{"compound": "gaseous [Ag(iPr-amd)]2", "system": "iPr-amd: N,N'-diisopropylacetamidinato", "method": "PBE0-D3(BJ)", "Ag-N bond length (central atom to ligand) [Å]": 2.106, "partial charge on the central Ag from IAO population analysis [e]": 0.51, "Q_Bader of the central Ag [e]": 0.47, "M···M distance (M = central atom) [Å]": 2.661}